Calculated properties

We ran DFT (PBE) on In incorporated on the Ti sublattice (In_Ti) in a sheet of HfZrTiSe6 (1 in 4) and found that its computed energy gap between occupied and unoccupied states is 0.000 eV.